Relaxed structures from a DFT study of the reaction O-H* + Zr(NMe2)4 → O-Zr(NMe2)3* + HNMe2 (first ligand exchange) on amorphous InGaZnO4 with 6.9 OH per nm²

They can include metastable forms, forms that only their symmetry keeps from distorting, and reference structures, such as a clean host or a free molecule. Many lattices were held, and may come from another functional. Learned potentials proposed many of the starting structures, and made any amorphous part.

A slab (6 C, 12 Ga, 31 H, 12 In, 3 N, 55 O, 12 Zn and 1 Zr atoms), relaxed in r2SCAN+rVV10 with the first 49 atoms held:
132
Lattice="10.829 0 0 0.3179 10.7511 0 0 0 32.5" pbc="T T F"
H 6.159 1.301 6.038
H 9.985 6.903 6
O 6.706 1.677 6.732
H 1.831 8.44 6.737
O 10.09 6.826 6.95
O 8.868 9.608 7.05
H 6.772 5.285 7.134
O 2.513 8.651 7.381
H 3.297 10.146 7.561
Zn 3.717 7.121 7.902
Zn 6.086 3.032 8.03
O 6.423 4.947 7.963
O 2.601 5.678 8.016
In 7.698 0.346 8.124
Zn 0.766 6.134 8.088
Ga 9.493 8.29 8.071
O 3.888 10.652 8.162
O 5.386 7.717 8.442
O 4.489 2.702 9.114
O 0.259 7.92 9.051
O 1.716 3.176 9.243
Zn 1.709 9.127 9.236
Ga 4.83 9.322 9.173
O 7.258 2.042 9.269
In 2.622 1.39 9.402
H 9.552 5.044 9.396
O 10.501 5.272 9.447
O 6.345 10.305 9.376
O 8.415 7.617 9.45
In 3.377 4.463 9.578
In 6.727 6.307 9.645
O 9.246 10.389 9.787
O 0.994 0.127 9.881
O 3.435 8.629 10.243
In 5.629 1.426 10.6
O 8.09 4.944 10.619
O 4.987 5.459 10.582
Ga 10.218 0.599 10.681
O 9.913 2.411 10.734
Zn 8.079 2.971 10.749
In 10.23 7.105 10.838
In 7.68 9.351 10.783
In 0.573 3.853 10.89
O 3.678 0.929 11.12
O 2.184 5.177 11.183
Zn 4.381 7.154 11.381
O 6.287 7.765 11.385
O 6.467 2.804 11.964
Zn 2.419 8.977 11.968
O 0.564 8.508 11.882
O 6.584 0.07 11.986
O 1.533 2.364 12.129
O 10.403 5.542 12.221
Zn 5.671 4.567 12.293
Ga 8.676 4.978 12.443
O 9.951 0.343 12.529
O 8.769 8.313 12.463
Ga 2.884 1.193 12.869
O 3.297 7.319 12.898
Ga 7.113 7.548 13.07
Ga 10.287 9.336 13.102
O 8.906 3.309 13.218
O 7.181 5.717 13.244
In 2.309 5.424 13.289
O 3.046 10.107 13.322
In 10.746 2.176 13.468
In 6.514 1.227 13.633
O 4.292 4.648 13.694
O 4.432 1.665 13.892
Zn 4.09 8.612 14.149
O 5.999 8.453 14.193
O 1.629 1.323 14.464
O 0.947 4.053 14.544
Ga 4.736 3.251 14.785
O 1.395 6.555 14.874
O 10.79 9.607 14.859
O 6.595 2.914 15.032
Ga 8.396 3.347 15.03
O 7.336 0.002 15.151
Zn 1.877 10.287 15.212
H 1.913 7.251 15.332
O 9.706 2.061 15.442
H 6.117 5.981 15.543
O 9.112 4.887 15.674
O 8.356 7.97 15.726
Ga 6.927 9.136 15.654
Zn 9.165 0.266 15.751
Ga 0.208 5.35 15.781
O 2.94 8.71 15.75
In 1.52 2.544 16.111
O 3.618 3.231 16.293
Zn 10.268 8.416 16.31
O 6.445 5.962 16.452
H 3.488 8.877 16.53
Ga 8.407 6.33 16.639
H 3.647 4.053 16.802
O 1.427 0.66 17.041
O 10.354 6.662 16.954
O 5.773 8.9 17.051
O 0.959 4.239 17.226
O 10.017 10.091 17.402
H 0.615 0.414 17.513
H 0.429 4.239 18.029
Zr 5.782 7.289 18.149
H 9.38 10.056 18.122
H 7.08 4.367 18.314
H 1.91 6.808 18.267
N 7.847 6.327 18.543
N 3.975 6.383 18.571
H 2.943 8.221 18.56
H 2.98 4.516 18.689
C 2.784 7.171 18.83
H 4.745 4.441 18.858
C 7.697 4.941 19.01
H 8.674 4.439 19.09
C 3.858 5.042 19.097
H 8.866 8.081 19.12
H 6.786 10.049 19.155
C 8.746 7.046 19.45
H 9.745 6.59 19.458
H 2.523 7.157 19.903
H 7.236 4.907 20.008
N 5.925 8.318 19.961
C 6.578 9.596 20.129
H 3.738 5.031 20.195
H 8.338 7.06 20.467
H 7.527 9.518 20.692
H 5.939 10.3 20.69
H 5.038 6.8 21.112
C 5.557 7.756 21.24
H 4.883 8.427 21.799
H 6.432 7.578 21.893

A slab (6 C, 12 Ga, 31 H, 12 In, 3 N, 55 O, 12 Zn and 1 Zr atoms), relaxed in r2SCAN+rVV10 with the first 49 atoms held:
132
Lattice="10.829 0 0 0.3179 10.7511 0 0 0 32.5" pbc="T T F"
H 6.159 1.301 6.038
H 9.985 6.903 6
O 6.706 1.677 6.732
H 1.831 8.44 6.737
O 10.09 6.826 6.95
O 8.868 9.608 7.05
H 6.772 5.285 7.134
O 2.513 8.651 7.381
H 3.297 10.146 7.561
Zn 3.717 7.121 7.902
Zn 6.086 3.032 8.03
O 6.423 4.947 7.963
O 2.601 5.678 8.016
In 7.698 0.346 8.124
Zn 0.766 6.134 8.088
Ga 9.493 8.29 8.071
O 3.888 10.652 8.162
O 5.386 7.717 8.442
O 4.489 2.702 9.114
O 0.259 7.92 9.051
O 1.716 3.176 9.243
Zn 1.709 9.127 9.236
Ga 4.83 9.322 9.173
O 7.258 2.042 9.269
In 2.622 1.39 9.402
H 9.552 5.044 9.396
O 10.501 5.272 9.447
O 6.345 10.305 9.376
O 8.415 7.617 9.45
In 3.377 4.463 9.578
In 6.727 6.307 9.645
O 9.246 10.389 9.787
O 0.994 0.127 9.881
O 3.435 8.629 10.243
In 5.629 1.426 10.6
O 8.09 4.944 10.619
O 4.987 5.459 10.582
Ga 10.218 0.599 10.681
O 9.913 2.411 10.734
Zn 8.079 2.971 10.749
In 10.23 7.105 10.838
In 7.68 9.351 10.783
In 0.573 3.853 10.89
O 3.678 0.929 11.12
O 2.184 5.177 11.183
Zn 4.381 7.154 11.381
O 6.287 7.765 11.385
O 6.467 2.804 11.964
Zn 2.419 8.977 11.968
O 0.563 8.511 11.88
O 6.58 0.07 11.983
O 1.537 2.365 12.125
O 10.399 5.537 12.219
Zn 5.664 4.568 12.299
Ga 8.672 4.974 12.444
O 9.95 0.346 12.529
O 8.769 8.312 12.461
Ga 2.889 1.192 12.869
O 3.303 7.318 12.902
Ga 7.114 7.545 13.073
Ga 10.283 9.337 13.101
O 8.899 3.306 13.232
O 7.176 5.714 13.241
In 2.306 5.421 13.288
O 3.058 10.102 13.326
In 10.747 2.181 13.46
In 6.534 1.251 13.617
O 4.284 4.636 13.702
O 4.444 1.659 13.881
O 6.012 8.445 14.217
Zn 4.104 8.61 14.155
O 1.629 1.323 14.456
O 0.939 4.05 14.543
Ga 4.724 3.237 14.794
O 1.368 6.558 14.847
O 10.804 9.61 14.851
O 6.593 2.922 15.041
Ga 8.398 3.351 15.047
O 7.407 0.015 15.087
Zn 1.891 10.281 15.192
H 1.889 7.263 15.293
O 9.734 2.084 15.461
H 6.09 6.068 15.628
Ga 6.995 9.168 15.627
Zn 9.212 0.28 15.745
O 9.1 4.896 15.696
O 8.392 7.962 15.686
O 2.906 8.671 15.726
Ga 0.204 5.349 15.778
In 1.476 2.527 16.114
O 3.596 3.173 16.291
Zn 10.291 8.416 16.3
O 6.443 6.047 16.527
H 3.366 8.762 16.569
Ga 8.422 6.353 16.662
H 3.661 3.944 16.871
O 1.414 0.635 17.03
O 10.374 6.667 16.959
O 5.921 9.037 17.091
O 0.938 4.228 17.228
O 10.016 10.086 17.399
H 0.609 0.374 17.507
H 0.394 4.233 18.022
H 9.36 10.055 18.102
Zr 5.873 7.45 18.205
H 1.965 7.194 18.28
H 7.053 4.456 18.375
H 2.927 4.864 18.407
H 4.69 4.687 18.647
N 7.897 6.387 18.579
N 4.003 6.676 18.593
H 3.039 8.54 18.735
C 3.809 5.284 18.921
C 2.834 7.476 18.897
H 8.655 4.473 19.139
C 7.698 5.013 19.061
H 8.992 8.104 19.135
H 6.966 10.177 19.227
H 9.816 6.582 19.47
C 8.835 7.075 19.47
H 3.635 5.125 20.001
H 2.537 7.368 19.955
N 6.062 8.463 20.02
H 7.244 5.008 20.063
C 6.759 9.716 20.198
H 8.44 7.109 20.492
H 7.713 9.6 20.746
H 6.152 10.432 20.778
H 5.117 6.966 21.15
C 5.68 7.896 21.292
H 6.55 7.668 21.935
H 5.039 8.586 21.867

A slab (6 C, 12 Ga, 31 H, 12 In, 3 N, 55 O, 12 Zn and 1 Zr atoms), relaxed in r2SCAN+rVV10 with the first 49 atoms held:
132
Lattice="10.829 0 0 0.3179 10.7511 0 0 0 32.5" pbc="T T F"
H 6.159 1.301 6.038
H 9.985 6.903 6
O 6.706 1.677 6.732
H 1.831 8.44 6.737
O 10.09 6.826 6.95
O 8.868 9.608 7.05
H 6.772 5.285 7.134
O 2.513 8.651 7.381
H 3.297 10.146 7.561
Zn 3.717 7.121 7.902
Zn 6.086 3.032 8.03
O 6.423 4.947 7.963
O 2.601 5.678 8.016
In 7.698 0.346 8.124
Zn 0.766 6.134 8.088
Ga 9.493 8.29 8.071
O 3.888 10.652 8.162
O 5.386 7.717 8.442
O 4.489 2.702 9.114
O 0.259 7.92 9.051
O 1.716 3.176 9.243
Zn 1.709 9.127 9.236
Ga 4.83 9.322 9.173
O 7.258 2.042 9.269
In 2.622 1.39 9.402
H 9.552 5.044 9.396
O 10.501 5.272 9.447
O 6.345 10.305 9.376
O 8.415 7.617 9.45
In 3.377 4.463 9.578
In 6.727 6.307 9.645
O 9.246 10.389 9.787
O 0.994 0.127 9.881
O 3.435 8.629 10.243
In 5.629 1.426 10.6
O 8.09 4.944 10.619
O 4.987 5.459 10.582
Ga 10.218 0.599 10.681
O 9.913 2.411 10.734
Zn 8.079 2.971 10.749
In 10.23 7.105 10.838
In 7.68 9.351 10.783
In 0.573 3.853 10.89
O 3.678 0.929 11.12
O 2.184 5.177 11.183
Zn 4.381 7.154 11.381
O 6.287 7.765 11.385
O 6.467 2.804 11.964
Zn 2.419 8.977 11.968
O 0.564 8.51 11.88
O 6.575 0.067 11.981
O 1.538 2.364 12.126
O 10.399 5.533 12.218
Zn 5.66 4.568 12.306
Ga 8.673 4.968 12.445
O 9.952 0.345 12.529
O 8.773 8.31 12.46
Ga 2.892 1.189 12.872
O 3.309 7.317 12.908
Ga 7.119 7.537 13.064
Ga 10.288 9.337 13.105
O 8.897 3.3 13.234
O 7.176 5.708 13.235
In 2.303 5.421 13.287
O 3.066 10.097 13.328
In 10.749 2.178 13.46
In 6.543 1.264 13.606
O 4.276 4.628 13.708
O 4.449 1.657 13.88
O 6.022 8.422 14.224
Zn 4.111 8.611 14.161
O 1.631 1.316 14.458
O 0.939 4.052 14.54
Ga 4.721 3.231 14.802
O 1.343 6.569 14.828
O 10.824 9.611 14.852
O 7.454 0.024 15.04
O 6.592 2.923 15.049
Ga 8.397 3.354 15.051
Zn 1.911 10.275 15.209
H 1.872 7.259 15.283
O 9.743 2.096 15.467
Ga 7.028 9.192 15.593
O 9.078 4.915 15.685
H 6.088 6.316 15.657
O 8.413 7.976 15.694
Zn 9.241 0.285 15.75
Ga 0.19 5.346 15.771
O 2.936 8.671 15.753
In 1.468 2.52 16.114
O 3.594 3.14 16.301
Zn 10.31 8.416 16.299
O 6.419 6.193 16.556
H 3.404 8.772 16.594
Ga 8.425 6.368 16.677
H 3.661 3.897 16.898
H 3.887 5.886 16.938
O 1.409 0.628 17.031
O 10.38 6.667 16.958
O 5.96 9.127 17.056
O 0.9 4.207 17.213
O 10.01 10.08 17.406
H 0.614 0.367 17.523
H 2.359 6.499 17.59
C 3.337 6.077 17.869
H 0.395 4.228 18.032
H 9.331 10.032 18.087
H 6.843 4.514 18.28
Zr 5.993 7.616 18.267
H 3.121 5.115 18.369
N 7.92 6.312 18.606
N 4.081 6.968 18.732
H 8.499 4.268 18.873
C 7.608 4.913 18.951
H 6.766 10.588 19.01
H 9.179 7.854 19.317
H 9.893 6.244 19.398
C 8.957 6.803 19.519
H 2.334 7.868 19.514
C 3.261 7.379 19.856
N 6.429 8.748 19.946
H 7.246 4.838 19.985
C 6.853 10.13 19.999
H 7.897 10.227 20.35
H 2.961 6.516 20.474
H 3.8 8.084 20.491
H 8.624 6.715 20.559
H 6.234 10.715 20.698
H 6.175 7.079 21.209
C 6.446 8.142 21.26
H 7.435 8.213 21.742
H 5.725 8.627 21.937

A slab (6 C, 12 Ga, 31 H, 12 In, 3 N, 55 O, 12 Zn and 1 Zr atoms), relaxed in r2SCAN+rVV10 with the first 49 atoms held:
132
Lattice="10.829 0 0 0.3179 10.7511 0 0 0 32.5" pbc="T T F"
H 6.159 1.301 6.038
H 9.985 6.903 6
O 6.706 1.677 6.732
H 1.832 8.44 6.737
O 10.09 6.826 6.95
O 8.868 9.608 7.05
H 6.772 5.285 7.134
O 2.513 8.651 7.381
H 3.297 10.146 7.561
Zn 3.717 7.121 7.902
Zn 6.086 3.032 8.03
O 6.423 4.947 7.963
O 2.601 5.678 8.016
In 7.698 0.346 8.124
Zn 0.766 6.134 8.088
Ga 9.493 8.29 8.071
O 3.888 10.652 8.162
O 5.386 7.717 8.442
O 4.489 2.702 9.114
O 0.259 7.92 9.051
O 1.716 3.176 9.243
Zn 1.709 9.127 9.236
Ga 4.83 9.322 9.173
O 7.258 2.042 9.269
In 2.622 1.39 9.402
H 9.552 5.044 9.396
O 10.501 5.272 9.447
O 6.345 10.305 9.376
O 8.415 7.617 9.45
In 3.377 4.463 9.578
In 6.727 6.307 9.645
O 9.246 10.39 9.787
O 0.994 0.127 9.881
O 3.435 8.628 10.243
In 5.629 1.426 10.6
O 8.09 4.944 10.619
O 4.987 5.459 10.582
Ga 10.218 0.599 10.681
O 9.913 2.411 10.734
Zn 8.079 2.971 10.749
In 10.23 7.105 10.838
In 7.68 9.351 10.783
In 0.573 3.853 10.89
O 3.678 0.929 11.12
O 2.184 5.177 11.183
Zn 4.381 7.154 11.381
O 6.286 7.765 11.385
O 6.467 2.804 11.964
Zn 2.419 8.978 11.968
O 0.564 8.562 11.767
O 6.585 0.078 12.002
O 10.431 5.555 12.225
O 1.512 2.357 12.258
Zn 5.695 4.584 12.283
Ga 8.701 4.993 12.435
O 8.768 8.297 12.434
O 9.965 0.337 12.549
Ga 2.918 1.233 12.858
O 3.264 7.338 12.891
Ga 7.116 7.551 13.082
Ga 10.29 9.305 13.065
O 8.911 3.315 13.195
O 7.192 5.72 13.221
In 2.285 5.424 13.304
O 3.072 10.152 13.281
In 6.535 1.301 13.618
In 10.714 2.124 13.594
O 4.269 4.66 13.63
O 4.419 1.712 13.917
O 5.997 8.484 14.185
Zn 4.094 8.568 14.153
O 0.927 4.095 14.556
O 1.564 1.267 14.717
O 11.05 9.182 14.687
Ga 4.75 3.326 14.765
Zn 1.864 10.125 14.903
O 6.6 3.03 14.994
Ga 8.396 3.508 14.997
O 1.674 6.417 15.117
O 7.232 0.147 15.227
H 1.966 7.293 15.429
O 9.625 2.196 15.506
O 9.125 5.102 15.506
O 8.336 8.122 15.639
Ga 6.886 9.235 15.629
Ga 0.216 5.453 15.844
O 3.054 8.83 15.801
In 1.588 2.721 16.144
O 3.689 3.331 16.323
Zn 10.23 8.688 16.348
Zn 8.63 0.776 16.382
H 3.724 9.018 16.482
Ga 8.506 6.521 16.559
H 3.747 4.153 16.827
O 10.316 6.843 16.955
O 5.685 9.114 17.015
H 1.589 0.423 17.338
O 0.863 4.322 17.269
O 10.205 10.315 17.337
H 6.982 3.249 17.517
O 7.097 6.081 17.588
O 1.334 1.271 17.726
H 6.532 6.858 17.699
H 5.807 9.821 17.656
H 8.691 3.648 17.812
H 0.337 4.066 18.05
N 8.184 1.641 18.231
C 7.84 3.063 18.178
H 6.148 1.04 18.265
C 7.082 0.895 18.836
Zr 10.245 0.977 18.762
H 7.632 10.575 18.867
H 7.574 3.463 19.165
H 9.5 8.927 19.319
H 2.205 2.939 19.361
N 0.155 2.716 19.741
H 6.882 1.225 19.867
H 1.437 4.396 20.032
C 1.445 3.294 20.06
C 9.935 9.121 20.302
N 10.524 10.449 20.357
H 10.688 8.34 20.491
H 9.059 2.546 20.608
H 9.689 4.197 20.584
C 9.98 3.142 20.705
H 1.762 3.007 21.078
H 9.146 9.007 21.062
C 0.315 10.685 21.647
H 0.497 0.905 21.667
H 10.331 3.01 21.741
H 1.067 9.912 21.871
H 10.404 10.66 22.462

A slab (6 C, 12 Ga, 31 H, 12 In, 3 N, 55 O, 12 Zn and 1 Zr atoms), relaxed in r2SCAN+rVV10 with the first 49 atoms held:
132
Lattice="10.829 0 0 0.3179 10.7511 0 0 0 32.5" pbc="T T F"
H 6.159 1.301 6.038
H 9.985 6.903 6
O 6.706 1.677 6.732
H 1.831 8.44 6.737
O 10.09 6.826 6.95
O 8.868 9.608 7.05
H 6.772 5.285 7.134
O 2.513 8.651 7.381
H 3.297 10.146 7.561
Zn 3.717 7.121 7.902
Zn 6.086 3.032 8.03
O 6.423 4.947 7.963
O 2.601 5.678 8.016
In 7.698 0.346 8.124
Zn 0.766 6.134 8.088
Ga 9.493 8.29 8.071
O 3.888 10.652 8.162
O 5.386 7.717 8.442
O 4.489 2.702 9.114
O 0.259 7.92 9.051
O 1.716 3.176 9.243
Zn 1.709 9.127 9.236
Ga 4.83 9.322 9.173
O 7.258 2.042 9.269
In 2.622 1.39 9.402
H 9.552 5.044 9.396
O 10.501 5.272 9.447
O 6.345 10.305 9.376
O 8.415 7.617 9.45
In 3.377 4.463 9.578
In 6.727 6.307 9.645
O 9.246 10.389 9.787
O 0.994 0.127 9.881
O 3.435 8.629 10.243
In 5.629 1.426 10.6
O 8.09 4.944 10.619
O 4.987 5.459 10.582
Ga 10.218 0.599 10.681
O 9.913 2.411 10.734
Zn 8.079 2.971 10.749
In 10.23 7.105 10.838
In 7.68 9.351 10.783
In 0.573 3.853 10.89
O 3.678 0.929 11.12
O 2.184 5.177 11.183
Zn 4.381 7.154 11.381
O 6.287 7.765 11.385
O 6.467 2.804 11.964
Zn 2.419 8.977 11.968
O 0.564 8.506 11.888
O 6.577 0.066 11.985
O 1.531 2.31 12.09
O 10.396 5.539 12.215
Zn 5.664 4.572 12.297
Ga 8.672 4.974 12.443
O 9.956 0.343 12.535
O 8.764 8.318 12.463
Ga 2.892 1.197 12.874
O 3.305 7.326 12.912
Ga 7.106 7.545 13.085
Ga 10.284 9.334 13.108
O 8.902 3.278 13.19
O 7.17 5.712 13.225
In 2.295 5.448 13.267
O 3.021 10.115 13.344
In 10.771 2.175 13.457
In 6.541 1.257 13.61
O 4.253 4.617 13.666
O 4.451 1.646 13.895
O 6.006 8.473 14.227
Zn 4.092 8.626 14.167
O 0.967 4.066 14.399
O 1.654 1.391 14.512
Ga 4.714 3.246 14.777
O 1.202 6.648 14.775
O 10.806 9.625 14.864
O 6.591 2.941 15.031
Ga 8.39 3.352 14.995
O 7.434 0.043 15.1
Zn 1.891 10.338 15.224
H 1.766 7.288 15.267
O 9.099 4.988 15.444
O 9.739 2.134 15.47
O 8.412 7.935 15.533
Ga 0.173 5.293 15.62
Ga 7.032 9.181 15.606
O 2.868 8.677 15.723
Zn 9.244 0.32 15.767
In 1.47 2.629 16.171
O 3.62 3.212 16.304
Zn 10.278 8.418 16.292
Ga 8.43 6.358 16.493
H 3.313 8.705 16.579
H 3.739 3.979 16.879
O 1.428 0.698 17.04
O 10.285 6.634 17.035
O 0.809 4.356 17.129
O 6.078 9.009 17.151
O 9.999 10.05 17.395
O 7.001 5.954 17.489
H 3.998 6.895 17.498
H 0.681 0.444 17.6
H 5.956 9.835 17.629
H 6.534 6.779 17.692
H 9.368 9.975 18.118
H 3.541 5.379 18.319
C 3.593 6.47 18.433
H 2.699 9.06 18.415
H 8.858 7.794 18.672
Zr 0.667 5.743 18.757
N 2.29 6.997 18.787
H 10.892 2.767 19.127
H 4.337 6.663 19.223
C 2.342 8.38 19.208
H 1.345 8.721 19.5
H 1.656 2.141 19.597
C 9.005 7.614 19.74
C 0.855 2.847 19.881
N 1.339 4.206 19.981
N 10.138 6.756 19.984
H 8.065 7.19 20.13
H 3.02 8.514 20.066
H 9.138 8.597 20.23
H 0.435 2.489 20.836
H 3.203 3.651 20.822
C 2.35 4.326 21.009
H 2.737 5.349 21.054
C 10.315 6.607 21.422
H 0.351 5.982 21.652
H 9.435 6.143 21.896
H 10.466 7.586 21.905
H 1.955 4.072 22.007

A slab (8 C, 12 Ga, 38 H, 12 In, 4 N, 55 O, 12 Zn and 1 Zr atoms), relaxed in r2SCAN+rVV10 with the first 49 atoms held:
142
Lattice="10.829 0 0 0.3179 10.7511 0 0 0 30" pbc="T T F"
H 6.159 1.301 6.038
H 9.985 6.903 6
O 6.706 1.677 6.732
H 1.831 8.44 6.737
O 10.09 6.826 6.95
O 8.868 9.608 7.05
H 6.772 5.285 7.134
O 2.513 8.651 7.381
H 3.297 10.146 7.561
Zn 3.717 7.121 7.902
Zn 6.086 3.032 8.03
O 6.423 4.947 7.963
O 2.601 5.678 8.016
In 7.698 0.346 8.124
Zn 0.766 6.134 8.088
Ga 9.493 8.29 8.071
O 3.888 10.652 8.162
O 5.386 7.717 8.442
O 4.489 2.702 9.114
O 0.259 7.92 9.051
O 1.716 3.176 9.243
Zn 1.709 9.127 9.236
Ga 4.83 9.322 9.173
O 7.258 2.042 9.269
In 2.622 1.39 9.402
H 9.552 5.044 9.396
O 10.501 5.272 9.447
O 6.345 10.305 9.376
O 8.415 7.617 9.45
In 3.377 4.463 9.578
In 6.727 6.307 9.645
O 9.246 10.389 9.787
O 0.994 0.127 9.881
O 3.435 8.629 10.243
In 5.629 1.426 10.6
O 8.09 4.944 10.619
O 4.987 5.459 10.582
Ga 10.218 0.599 10.681
O 9.913 2.411 10.734
Zn 8.079 2.971 10.749
In 10.23 7.105 10.838
In 7.68 9.351 10.783
In 0.573 3.853 10.89
O 3.678 0.929 11.12
O 2.184 5.177 11.183
Zn 4.381 7.154 11.381
O 6.287 7.765 11.385
O 6.467 2.804 11.964
Zn 2.419 8.977 11.968
O 0.557 8.52 11.877
O 6.565 0.062 11.98
O 1.552 2.368 12.137
O 10.407 5.543 12.215
Zn 5.654 4.558 12.283
Ga 8.681 4.981 12.434
O 9.964 0.346 12.538
O 8.76 8.309 12.474
Ga 2.912 1.194 12.89
O 3.283 7.306 12.899
Ga 7.102 7.539 13.062
Ga 10.278 9.336 13.107
O 8.931 3.329 13.233
O 7.186 5.71 13.235
In 2.282 5.42 13.292
O 3.071 10.097 13.329
In 10.768 2.182 13.471
In 6.529 1.232 13.618
O 4.292 4.653 13.695
O 4.453 1.706 13.917
O 5.986 8.388 14.224
Zn 4.075 8.581 14.177
O 1.63 1.295 14.471
O 0.949 4.05 14.529
Ga 4.815 3.306 14.826
O 1.222 6.579 14.807
O 10.75 9.537 14.884
O 6.655 2.857 15.041
Ga 8.434 3.368 15.04
O 7.78 10.691 15.011
H 5.888 5.851 15.204
Zn 1.862 10.251 15.218
H 1.74 7.273 15.274
O 9.74 2.09 15.459
Ga 6.92 9.183 15.622
Zn 9.229 0.285 15.736
O 9.084 4.959 15.732
O 2.867 8.637 15.733
Ga 0.181 5.313 15.799
O 8.21 7.854 15.828
In 1.587 2.537 16.104
O 6.12 5.57 16.101
O 3.68 3.212 16.323
Zn 10.086 8.358 16.316
Ga 7.822 6.158 16.499
H 3.38 8.747 16.546
H 3.723 4.017 16.859
O 5.663 9.475 16.909
O 1.453 0.635 17.029
O 10.594 6.715 17.118
H 5.543 10.418 17.068
O 0.942 4.179 17.194
H 2.3 6.475 17.431
O 9.922 10.047 17.401
H 0.671 0.411 17.554
H 9.155 3.194 17.989
H 0.532 4.062 18.116
H 9.257 10.085 18.096
N 7.98 6.179 18.427
C 2.693 6.515 18.448
H 7.306 4.166 18.545
H 3.316 7.423 18.535
H 6.435 7.673 18.5
H 8.087 8.298 18.546
H 3.382 5.659 18.583
H 10.208 2.045 18.818
H 6.055 5.369 18.867
C 7.445 7.479 18.886
C 9.58 2.942 18.964
C 7.119 5.134 19.011
Zr 10.421 6.139 19.06
N 1.628 6.511 19.427
N 10.364 4.046 19.489
H 8.76 2.654 19.641
H 10.681 9.013 19.82
H 7.414 7.511 19.98
H 7.305 5.039 20.089
H 0.909 2.793 20.521
C 0.224 3.637 20.706
C 2.192 6.749 20.741
N 9.889 7.276 20.685
C 10.148 8.694 20.724
H 2.762 7.693 20.771
H 9.217 9.286 20.795
H 2.895 5.949 21.035
H 0.816 4.459 21.118
H 10.34 3.312 21.481
H 1.407 6.801 21.5
H 10.776 8.975 21.586
H 9.11 5.693 21.819
C 9.271 6.775 21.888
H 8.29 7.242 22.082
H 9.896 6.963 22.777

A slab (8 C, 12 Ga, 38 H, 12 In, 4 N, 55 O, 12 Zn and 1 Zr atoms), relaxed in r2SCAN+rVV10 with the first 49 atoms held:
142
Lattice="10.829 0 0 0.3179 10.7511 0 0 0 30" pbc="T T F"
H 6.159 1.301 6.038
H 9.985 6.903 6
O 6.706 1.677 6.732
H 1.831 8.44 6.737
O 10.09 6.826 6.95
O 8.868 9.608 7.05
H 6.772 5.285 7.134
O 2.513 8.651 7.381
H 3.297 10.146 7.561
Zn 3.717 7.121 7.902
Zn 6.086 3.032 8.03
O 6.423 4.947 7.963
O 2.601 5.678 8.016
In 7.698 0.346 8.124
Zn 0.766 6.134 8.088
Ga 9.493 8.29 8.071
O 3.888 10.652 8.162
O 5.386 7.717 8.442
O 4.489 2.702 9.114
O 0.259 7.92 9.051
O 1.716 3.176 9.243
Zn 1.709 9.127 9.236
Ga 4.83 9.322 9.173
O 7.258 2.042 9.269
In 2.622 1.39 9.402
H 9.552 5.044 9.396
O 10.501 5.272 9.447
O 6.345 10.305 9.376
O 8.415 7.617 9.45
In 3.377 4.463 9.578
In 6.727 6.307 9.645
O 9.246 10.389 9.787
O 0.994 0.127 9.881
O 3.435 8.629 10.243
In 5.629 1.426 10.6
O 8.09 4.944 10.619
O 4.987 5.459 10.582
Ga 10.218 0.599 10.681
O 9.913 2.411 10.734
Zn 8.079 2.971 10.749
In 10.23 7.105 10.838
In 7.68 9.351 10.783
In 0.573 3.853 10.89
O 3.678 0.929 11.12
O 2.184 5.177 11.183
Zn 4.381 7.154 11.381
O 6.287 7.765 11.385
O 6.467 2.804 11.964
Zn 2.419 8.977 11.968
O 0.553 8.52 11.885
O 6.558 0.055 11.987
O 1.541 2.339 12.117
O 10.402 5.537 12.206
Zn 5.66 4.558 12.289
Ga 8.678 4.983 12.438
O 9.953 0.337 12.537
O 8.755 8.309 12.495
Ga 2.896 1.198 12.89
O 3.314 7.329 12.909
Ga 7.088 7.539 13.062
Ga 10.282 9.33 13.128
O 8.912 3.298 13.191
O 7.17 5.709 13.217
In 2.314 5.433 13.27
O 3.043 10.114 13.331
In 10.753 2.17 13.448
In 6.521 1.233 13.623
O 4.29 4.648 13.696
O 4.442 1.69 13.917
Zn 4.083 8.627 14.183
O 6.002 8.357 14.278
O 1.609 1.338 14.504
O 0.961 4.072 14.46
O 1.188 6.635 14.674
Ga 4.765 3.286 14.827
O 10.734 9.573 14.909
O 6.631 2.879 15.033
Ga 8.412 3.398 14.996
O 7.745 10.689 15.044
H 1.687 7.303 15.187
H 5.871 5.952 15.349
Zn 1.852 10.312 15.259
O 9.714 2.126 15.463
O 9.08 5.071 15.456
Zn 9.199 0.31 15.735
Ga 10.979 5.359 15.656
O 2.878 8.713 15.746
Ga 6.912 9.171 15.688
In 1.434 2.63 16.118
O 8.216 7.901 16.054
O 6.168 5.61 16.204
O 3.592 3.24 16.308
Zn 10.115 8.413 16.402
Ga 7.911 6.127 16.508
H 3.412 8.823 16.546
H 3.697 4.04 16.845
H 2.706 5.964 17.039
O 10.748 6.761 17.042
O 5.643 9.461 16.967
O 1.385 0.735 17.088
H 5.513 10.404 17.117
O 0.589 4.217 17.18
O 9.916 10.124 17.442
H 0.574 0.485 17.555
H 8.324 3.536 17.915
C 3.147 6.156 18.022
H 3.634 7.143 17.968
H 9.202 10.104 18.088
H 3.975 5.44 18.193
N 8.367 5.614 18.313
H 6.749 4.202 18.402
H 10.076 2.274 18.615
C 7.836 4.269 18.569
Zr 10.983 5.612 18.71
H 6.57 6.532 19.03
H 7.999 7.579 19.001
H 1.317 3.249 19.062
N 2.154 6.093 19.076
C 7.658 6.557 19.195
H 10.831 8.005 19.508
C 10.473 2.283 19.631
H 8.032 3.975 19.611
H 0.116 1.312 19.834
N 0.602 3.389 19.774
H 7.853 6.325 20.248
H 9.65 2.424 20.335
C 2.758 6.518 20.321
H 3.125 7.557 20.264
C 10.491 7.685 20.511
H 3.635 5.897 20.577
N 10.387 6.243 20.601
H 9.525 8.189 20.69
C 1.28 3.333 21.077
H 2.019 4.13 21.135
H 2.042 6.45 21.142
H 1.774 2.364 21.225
H 0.396 8.104 21.221
H 0.552 3.473 21.877
H 9.692 4.75 21.885
C 9.929 5.818 21.892
H 9.014 6.351 22.201
H 10.677 5.994 22.688
